{"compound": "YNbO4", "space_group": "P2/c", "system": "(010) surface, 16.2 Å film", "method": "r²SCAN+D3(BJ)", "E_vac − E_CBM [eV]": 3.77}
{"compound": "Li2NiO2", "space_group": "P-3m1", "system": "(0001) surface, 4.9 Å film", "method": "WC", "E_vac − E_CBM [eV]": 1.16}
{"compound": "KAuBr3", "system": "thin (100)-oriented layer, roughly 11 angstroms thick, using the ordered phase's crystallographic axes, outermost bromine atoms replaced by chlorine", "method": "optB88-vdW", "E_vac − E_CBM [eV]": 5.13}
{"compound": "Mg2CdZnSe4", "space_group": "Cm", "system": "(010) surface, 4.2 Å film", "method": "HSE06", "E_vac − E_CBM [eV]": 3.13}
{"compound": "MgCd2SSe2(100)", "space_group": "Cmc21, No. 36", "system": "18.9 Å slab", "method": "HSE06", "E_vac − E_CBM [eV]": 4.06}
{"compound": "Pb2CdS3(001)", "space_group": "Cmcm, No. 63", "system": "11.7 Å slab", "method": "HSE12", "E_vac − E_CBM [eV]": 2.90}
{"compound": "SrAl2Te4(100)", "space_group": "I422, No. 97", "system": "8.2 Å slab", "method": "TASK", "E_vac − E_CBM [eV]": 2.54}
{"compound": "Sc2CrH6(111)", "space_group": "Fm-3m, No. 225", "system": "11.2 Å slab", "method": "r2SCAN", "E_vac − E_CBM [eV]": 2.17}
{"compound": "Hf2Sn2PtSe10", "system": "two-dimensional (2D) nanosheet", "method": "r²SCAN+D3(BJ)", "E_vac − E_CBM [eV]": 4.91}
{"compound": "LiSnS2(10-10)", "space_group": "R-3m, No. 166", "system": "4.3 Å slab", "method": "r²SCAN+D3(BJ)-ATM", "remark": "doubtful: a label or description may not fit the structure that was computed", "E_vac − E_CBM [eV]": 4.51}
{"compound": "GaAlSSe2(010)", "space_group": "Cc, No. 9", "system": "23.0 Å slab", "method": "PBEsol+D3(BJ)", "E_vac − E_CBM [eV]": 3.73}
{"compound": "Hf3SnSe8", "space_group": "P2/m, No. 10", "system": "two-dimensional (2D) nanosheet, layer count 1", "method": "r²SCAN+rVV10", "E_vac − E_CBM [eV]": 5.79}
{"compound": "Janus SnSSe", "system": "two-dimensional (2D) nanosheet, number of layers: 2", "method": "LDA", "remark": "doubtful", "E_vac − E_CBM [eV]": 5.84}
{"compound": "SrNi2P2(100)", "space_group": "I4/mmm, No. 139", "system": "3.9 Å slab", "method": "HSE06", "E_vac − E_CBM [eV]": 4.47}
{"compound": "In2SeS(100)", "space_group": "Pmn21, No. 31", "system": "10.1 Å slab", "method": "r2SCAN", "E_vac − E_CBM [eV]": 4.25}
{"compound": "ZrSnTe4(110)", "space_group": "Imma, No. 74", "system": "8.4 Å slab", "method": "HSEsol", "remark": "doubtful: this k-mesh is coarse for a metal", "E_vac − E_CBM [eV]": 5.51}
{"compound": "LiMgInO3", "space_group": "Imm2", "system": "(010) surface, 10.7 Å film", "method": "SCAN", "E_vac − E_CBM [eV]": 2.81}
{"compound": "LuOBr", "system": "two-dimensional (2D) nanosheet", "method": "LAK", "E_vac − E_CBM [eV]": 3.04}
{"compound": "Pb6Se5Te(010)", "space_group": "C2/m, No. 12", "system": "13.1 Å slab", "method": "LDA", "E_vac − E_CBM [eV]": 3.89}
{"compound": "AgZn2GaS4(100)", "space_group": "I-42m, No. 121", "system": "13.7 Å slab", "method": "HISS", "E_vac − E_CBM [eV]": 4.40}
{"compound": "CaTa2O6(010)", "space_group": "C2/m, No. 12", "system": "3.8 Å slab", "method": "r²SCAN+D3(BJ)-ATM", "E_vac − E_CBM [eV]": 3.57}
{"compound": "Hf3S4Se2", "space_group": "P31m, No. 157", "system": "two-dimensional (2D) nanosheet, layer count 1", "method": "vdW-DF3-opt2", "remark": "doubtful", "E_vac − E_CBM [eV]": 5.19}
{"compound": "Mg2HgZnS4", "space_group": "P3m1", "system": "(11-20) surface, 4.0 Å film", "method": "PBEsol", "E_vac − E_CBM [eV]": 3.64}
{"compound": "Mg2Cd3STe4(010)", "space_group": "Cm, No. 8", "system": "6.7 Å slab", "method": "HISS+SOC", "E_vac − E_CBM [eV]": 3.26}
{"compound": "MgAg2TiS4", "space_group": "I-4", "system": "(100) surface, 8.5 Å film", "method": "r2SCAN", "E_vac − E_CBM [eV]": 4.78}
{"compound": "Sc2Zr2O7(010)", "space_group": "C2/m, No. 12", "system": "8.9 Å slab", "method": "optB88-vdW", "E_vac − E_CBM [eV]": 3.08}
{"compound": "Cs3AgF4(100)", "space_group": "Immm, No. 71", "system": "10.1 Å slab", "method": "HISS", "E_vac − E_CBM [eV]": 1.14}
{"compound": "CuAsO2", "system": "neutral O monovacancy in a sheet, cell size N_atoms = 32", "method": "r2SCAN", "remark": "doubtful", "E_vac − E_CBM [eV]": 2.56}
{"compound": "Sc2Bi2Sb2Te9", "system": "sheet", "method": "HSEsol", "E_vac − E_CBM [eV]": 4.14}
{"compound": "scheelite LuPO4(001)", "system": "5.5 Å slab", "method": "WC", "E_vac − E_CBM [eV]": 2.33}
{"compound": "HfSn4S9Se", "space_group": "Cm, No. 8", "system": "two-dimensional (2D) nanosheet, layer count 1", "method": "r²SCAN+D3(BJ)-ATM", "E_vac − E_CBM [eV]": 5.59}
{"compound": "InCrS3", "system": "Cl-for-S substitution (next to 1 Cr and 2 In) in a sheet, 1 in every 12 substituted", "method": "r2SCAN", "remark": "doubtful", "E_vac − E_CBM [eV]": 4.88}